Simulation summary

Q: What does HSE06 on r2SCAN geometries give for a Zn atom (bonded to 5 O; 3.26 Å from the defect) at an O vacancy holding one H (charge -1; as H on metal; the missing O was bonded to 2 In and 1 Ga; nearest metals Ga at 2.0 Å, In at 2.4 Å, In at 2.4 Å, Zn at 3.1 Å and Ga at 3.1 Å) in amorphous In-Ga-Zn oxide (In:Ga:Zn = 2:1:3) (remark: such values missed their lab check; a learned potential made the glass; it may ionize in a larger cell; metals trap two of the electrons, and in HSE06 such forms are almost never as stable as charge +1; includes a lasting rearrangement of the glass)?
A: The ⁶⁷Zn quadrupole coupling constant (C_Q) is 8.7 MHz.